First-principles data

CsRb2CrO4 [I-42m]; r²SCAN+U; effective density of valence states at 300 K 7.5e+20 per cm³; distance to the next valence band of its spin 2.19 eV; distance to the valence top of the other spin 2.36 eV